When Pt on Si's site in 3C-SiC in F-43m (charge +2, no free-carrier scattering, 1e20 defects/cm³) is calculated with PBEsol (partly with r2SCAN force constants) + T-matrix and Boltzmann transport (remark: the same calculation in r2SCAN missed its lab check on dopants that give free carriers; the defect's scattering is probably a little low; from a small supercell, whose images affect the defect strongly), the lattice thermal conductivity at 300 K (with only the defect's force-constant change) is 316 W/(m K).